formula; symmetry; system; method; remark; result; measured
hexagonal CaCdPH; P6_3mc, no. 186; +2% biaxial strain in the (0001) plane, other dimensions held; HSE06 hybrid DFT; -; "theoretical minimum vertical band gap 2.016 eV; energy relative to the unstrained structure 6.334 meV atom⁻¹; direction-averaged in-plane stress σip (positive for tension) 2.656 GPa"; -
rhombohedral InGa3Al3As7; R3m, no. 160; -2.25% biaxial strain in the (0001) plane; HSE06 hybrid DFT; -; theoretical E_gap 1.27 eV; -
trigonal Pt3Pb3Se5Te; P3m1, no. 156; -; HSE06 hybrid DFT; -; theoretical E_gap 0.00 eV; -
hexagonal ordered Sn0.5Ge0.5; P-6m2, no. 187; -; GFN1-xTB (tight binding); -; V/N 28.3 Å3/atom; -
orthorhombic zinc nitride; Fmmm, no. 69; -1.2% uniaxial strain along [001]; DFT (PBEsol); doubtful: it relaxed to a cell whose proportions differ from the given one's by over 8%; V/N 11.5 Å3/atom; -
Mn2FeAs; F-43m; -; SevenNet-0 (machine-learned potential); -; V/N 11.6 Å3/atom; -
fcc cobalt; -; -1% uniaxial strain along [001]; MGGAC; -; net magnetic moment μ 1.81 μB/atom; unstrained Co (fcc, Fm-3m): saturation moment per atom 1.7 μB (bulk phase value)
Ag2CoI4; P-42m; spins parallel; sX-LDA; -; theoretical E_gap 3.07 eV; -
tetragonal ordered Hf0.5Ti0.5PtCuIn; I-4, no. 82; -; BEEF-vdW; -; E_form -0.40 eV/atom; -
monoclinic C6H10Se6; C2, no. 5; at 6 GPa; rVV10; -; conduction-band effective mass 1.09 m₀; -
Co3Pd; P-6m2; -; DFT (PBEsol); -; "near-Fermi-level density of states (DOS, window half-width ≈ 0.2 eV) 0.990 states/eV per atom; mean Fermi velocity ⟨vF⟩ 3.011 10⁵ m/s; spin polarization P close to the Fermi level -66.76 %; maximum site-projected spin moment 1.720 Bohr magnetons; orbital moment m_orb of the most strongly magnetic element 0.086 Bohr magnetons"; -
orthorhombic Ba2SnAs2; Immm, no. 71; -; HSE06 hybrid DFT; -; near-Fermi-level density of states (DOS, window half-width ≈ 0.2 eV) 0.229 states/eV per atom; -
cubic FeZn6; Fm-3m, no. 225; -; DFT-LDA; -; V/N 13.4 Å3/atom; -
orthorhombic V2Cu; Fmmm, no. 69; +2.4% biaxial strain in the (001) plane, other dimensions held; optB88-vdW; doubtful: the k-mesh, or the interpolation on it, may be too coarse; near-Fermi-level density of states (DOS, window half-width ≈ 0.2 eV) 0.892 states/eV per atom; -
tetragonal LaCu2Ga2; P4/nmm, no. 129; -; vdW-DF2; doubtful: it includes the strain energy of another functional's geometry; E_form -0.30 eV/atom; -
monoclinic MnRuIr4; P2/m, no. 10; -; r2SCAN meta-GGA; -; net magnetic moment μ 0.41 μB/atom; -